BaCu2O2 (I41/amd), (100) surface by r2SCAN meta-GGA => ionization energy 3.4 eV
Ba5Au4 (Cmce) by DFT (PBEsol) => net moment 0.0 μB/atom